## clean c-TaN(100) substrate, distorted, after H2O adsorption, 0.65 intact molecules per nm²
rev-vdW-DF2 results
remark: the thin slab distorts; the surface is metastable, as it has a lower form; at best metastable, as a reacted form is lower in r2SCAN+rVV10
shortest adsorbate–surface O–Ta distance: 2.27 Å